Computed values

compound & case & method & result \\
\hline
transition state in the aqueous cleavage of the Al-N bond of Al(OH)2(H2O)-NHAl(OH)2(H2O) (a cluster model of AlN) by HBr & 3 further explicit waters, etchant at 1 mol/L, its parts already together, direct path with no adduct; at this point: Al-Br forms and Al-N breaks & ωB97M-V/SMD//B3LYP-D4 & Al-N Wiberg bond order (bond to the leaving group) 0.11; intrinsic atomic orbital charge on the central Al 1.32 e; intrinsic atomic orbital charge on the leaving N -1.06 e; Al-Br Wiberg bond order (forming bond) 0.73 \\
TS1 structure for attack of H$_{2}$SO$_{4}$ on Al(OH)$_{2}$(H$_{2}$O)-NHAl(OH)$_{2}$(H$_{2}$O) (a molecular model of AlN) leading to Al–N cleavage in water & 3 further explicit waters, etchant at 1 mol/L, its parts already together, a path on which the metal first binds the new group; at this point: Al-O forms and H transfer & ωB97M-V/SMD//B3LYP-D4 & Al-N Wiberg bond order (bond to the leaving group) 0.47; intrinsic atomic orbital charge on the central Al 1.56 e; intrinsic atomic orbital charge on the leaving N -1.06 e; Al-O Wiberg bond order (forming bond) 0.11 \\
second intermediate in the aqueous cleavage of the Al-N bond of Al(OH)2(H2O)-NHAl(OH)2(H2O) (a cluster model of AlN) by HF2⁻ with NH4⁺ & 3 further explicit waters, etchant at 1 mol/L, its parts already together, a path on which the metal first binds the new group; at this point: with the bond whole and a new group other than water on the metal & ωB97M-V/SMD//B3LYP-D4 & Al-N Wiberg bond order (bond to the leaving group) 0.38; intrinsic atomic orbital charge on the central Al 1.46 e; intrinsic atomic orbital charge on the leaving N -1.04 e \\
intermediate minimum along the reaction coordinate for Al–N scission by H$_{2}$SO$_{4}$ in the water-solvated AlN model cluster Al(OH)$_{2}$(H$_{2}$O)-NHAl(OH)$_{2}$(H$_{2}$O) & 3 further explicit waters, etchant at 1 mol/L, its parts already together, a path on which the metal first binds the new group; at this point: with the bond whole and a new group other than water on the metal & ωB97M-V/SMD//B3LYP-D4 & Al-N Wiberg bond order (bond to the leaving group) 0.43; intrinsic atomic orbital charge on the central Al 1.44 e; intrinsic atomic orbital charge on the leaving N -1.05 e \\